* monoclinic HfO2 (P21/c), vacancy of O next to interstitial H, charge -2, spin 1/2, on the O site with 4 Hf at a mean 2.20 Å, about C1 symmetry, nucleus: Hf with 7 O at 2.05 to 2.33 Å and 1 H at 2.49 Å, 5.67 Å from the atom with the most spin: HSE (remark: hardly checked against measurements for such a metal; the orbital term is left out, and may be large; the isotropic part lacks core polarization) isotropic ¹⁷⁷Hf hyperfine coupling a 11.6 MHz, axial ¹⁷⁷Hf hyperfine coupling b (A∥ = a + 2b) 0.21 MHz